crystal & symmetry & case & functional & length of lattice vector a [Å] & unit-cell edge length b [Å] & cell length c [Å] & average distance from the impurity site to the 4 nearest atoms [Å] & relative change in mean atomic volume [%] \\
\hline
MgCdZn6O8 & Pm & P substituting for O (site 5 of 8), 1 in 16 & r2SCAN & 5.706 & 3.306 & 10.79 & 2.329 & 3.416 \\